Calculated properties

* monoclinic hafnium oxide (P21/c, no. 14), (Nb_Hf–H_i) defect complex, overall spin moment 0 μB when the defect charge is +2, 1 μB when it is +1, metastable arrangement when it is +1: HSE06 hybrid DFT (remark: the pair isn't bound at some charges; such values missed their lab check) Franck–Condon energy E_FC in final charge state +2, from the ground-state geometry of initial charge state +1 0.92 eV, dimensionless Huang–Rhys coupling constant S for the defect relaxing in charge state +2 from its charge +1 geometry 15, effective vibrational quantum ħΩ at charge +2 along the generalized coordinate Q between charge states +2 and +1 56 meV, Franck–Condon energy E_FC in final charge state +1, from the ground-state geometry of initial charge state +2 0.92 eV, dimensionless Huang–Rhys coupling constant S for the defect relaxing in charge state +1 from its charge +2 geometry 15, effective vibrational quantum ħΩ at charge +1 along the generalized coordinate Q between charge states +2 and +1 55 meV
* alpha-quartz silica, (Sn_Si–V_Si) defect complex, net spin moment: 0 μB for charge 0, 1 μB for charge -1: r2SCAN meta-GGA (remark: a lower electronic state was found; the same atoms are lower as another defect; such values missed their lab check) Franck–Condon energy E_FC in final charge state 0, from the ground-state geometry of initial charge state -1 1.73 eV, Franck–Condon energy E_FC in final charge state -1, from the ground-state geometry of initial charge state 0 3.04 eV